{"formula": "O/Tc(1 ML)/Ir(111)", "xc": "HSE06 (VASP, free layers: 2, k points: 12, layers: 4)", "O adsorption energy from 1/2 to 1 ML [eV]": -3.06}
{"formula": "oxygen chemisorbed on a one-atom-thick aluminum overlayer on the (110) face of tungsten at -3.2 percent strain", "xc": "HSE06 (VASP, free layers: 2, k points: 12, layers: 4, spin orbit: False)", "O adsorption energy from 1/2 to 1 ML [eV]": -4.63}
{"formula": "+0.6%-strained Re/Os/Ru(0001) surface (one Re layer) with adsorbed oxygen", "xc": "RPA (VASP)", "O adsorption energy from 1/2 to 1 ML [eV]": -2.96}
{"formula": "O/Ru(0001) at -2.5% strain", "xc": "RPA (GPAW, free layers: 2, k points: 12, layers: 4)", "O adsorption energy from 1/2 to 1 ML [eV]": -1.41}
{"formula": "oxygen adlayer on a Cr(110) slab at +3% strain with the second metal layer replaced by Mo", "xc": "the mean of r²SCAN and BEEF-vdW", "remark": "a layer is far from its own lattice", "O adsorption energy from 1/2 to 1 ML [eV]": -3.10, "energy of swapping the top two layers under oxygen [eV/atom]": 0.14}
{"formula": "O/Ir(111) at +5% strain", "xc": "BEEF-vdW (Quantum ESPRESSO, free layers: 2, k points: 12, layers: 4)", "O adsorption energy from 1/2 to 1 ML [eV]": -0.98}
{"formula": "oxygen on a monolayer of Pd on Os(0001)", "xc": "RPA (GPAW, free layers: 2, layers: 4)", "O adsorption energy from 1/2 to 1 ML [eV]": 0.91}
{"formula": "oxygen adlayer on an Al(111) slab at +2% strain with the second metal layer replaced by Pt", "xc": "the mean of r²SCAN and BEEF-vdW", "O adsorption energy from 1/2 to 1 ML [eV]": -5.55, "energy of swapping the top two layers under oxygen [eV/atom]": 2.7}
{"formula": "oxygen adsorbed on a single atomic layer of aluminum over osmium on palladium (111)", "xc": "r²SCAN (our DFT code, four layers)", "O adsorption energy from 1/2 to 1 ML [eV]": -5.39}
{"formula": "oxygen on a monolayer of Re on Ir on Re(0001) at +6% strain", "xc": "r²SCAN (VASP, four layers)", "O adsorption energy from 1/2 to 1 ML [eV]": -3.47}
{"formula": "oxygen on a monolayer of Ir on Os(0001)", "xc": "r²SCAN (our DFT code, four layers)", "O adsorption energy from 1/2 to 1 ML [eV]": -0.48}
{"formula": "oxygen adlayer on a W(110) slab at +1% strain with the second metal layer replaced by Mo", "xc": "RPA (VASP, free layers: 2, k points: 12, layers: 4)", "O adsorption energy from 1/2 to 1 ML [eV]": -3.68}
{"formula": "oxygen on Os(0001) at +5% strain", "xc": "BEEF-vdW (Quantum ESPRESSO, free layers: 2, k points: 12, layers: 4)", "O adsorption energy from 1/2 to 1 ML [eV]": -1.81}
{"formula": "O-covered Pd–Pt–Pd(111) surface", "xc": "r²SCAN (our DFT code, four layers)", "O adsorption energy from 1/2 to 1 ML [eV]": 0.57}
{"formula": "+2%-strained Ru/Ir/Rh(111) surface (one Ru layer) with adsorbed oxygen", "xc": "RPA (VASP)", "O adsorption energy from 1/2 to 1 ML [eV]": -1.66}
{"formula": "O/Pt(111) at +4% strain", "xc": "r²SCAN (our DFT code, four layers)", "O adsorption energy from 1/2 to 1 ML [eV]": -0.14}
{"formula": "oxygen chemisorbed on a one-atom-thick cobalt overlayer on the (111) face of iridium at -4.8 percent strain", "xc": "BEEF-vdW (Quantum ESPRESSO, free layers: 2, layers: 4)", "O adsorption energy from 1/2 to 1 ML [eV]": -1.68}
{"formula": "O/Hf(0001) at -2% strain", "xc": "r²SCAN (VASP, four layers)", "O adsorption energy from 1/2 to 1 ML [eV]": -5.43}
{"formula": "oxygen chemisorbed on a one-atom-thick iridium overlayer on the (111) face of palladium at +4 percent strain", "xc": "the mean of r²SCAN and BEEF-vdW", "O adsorption energy from 1/2 to 1 ML [eV]": -1.21, "energy of swapping the top two layers under oxygen [eV/atom]": 0.13}
{"formula": "O/Re(0001) at +6% strain", "xc": "the mean of r²SCAN and BEEF-vdW", "O adsorption energy from 1/2 to 1 ML [eV]": -3.24, "energy of swapping the top two layers under oxygen [eV/atom]": 0.00}
{"formula": "+4%-strained Ir/Pt/Pd(111) surface (one Ir layer) with adsorbed oxygen", "xc": "RPA (VASP)", "O adsorption energy from 1/2 to 1 ML [eV]": -1.36}